compound	case	functional	remark	result
bare m-HfO2(001) surface	etch step *OH + *OH → *O + H2O(g) (H2O forming from OH and a neighbouring OH; once the site has reacted with 2 HBr), simulation cell with a 1.06 nm² cross-section parallel to the surface	HSE06-D3(BJ)//r²SCAN+rVV10	not checked against measurements; the initial surface may have a lower form; the surface is metastable, as it has a lower form	ΔE_rxn including desorption of the products 1.81 eV
amorphous In-Ga-Zn oxide (In:Ga:Zn = 3:1:2)	O atom (bonded to 2 In and 1 Zn; 3.14 Å from the defect) at an O vacancy holding one H (charge +1; as H on metal; the missing O was bonded to 2 In, 1 Ga and 1 Zn; nearest metals In at 2.0 Å, In at 2.2 Å, Ga at 2.3 Å, Zn at 2.9 Å and Ga at 3.3 Å)	r2SCAN	such values missed their lab check; a learned potential made the glass	NQCC C_Q for ¹⁷O 4.12 MHz; asymmetry parameter of the nuclear quadrupole interaction 0.77